Calculated properties

formula	symmetry	theory	remark	near-Fermi-level density of states (DOS, window half-width ≈ 0.4 eV) [states/eV per atom]
Bi2Sr2CaCu2O8	I4/mmm	PBE+D3	doubtful	0.164
Ge5C7	P3m1	PBEsol+SOC	-	0.143